Computed values

Compound & System & Functional & Remark & Segregation energy from substitutional solution in bulk ruthenium (negative when the solute is bound) [eV] \\
\hline
Ge at the (11-21)[1-100] symmetric tilt grain boundary in hcp Ru & substituting on the most open Ru site, one solute atom per 0.84 nm² & r²SCAN & this method missed its lab check & -0.67 \\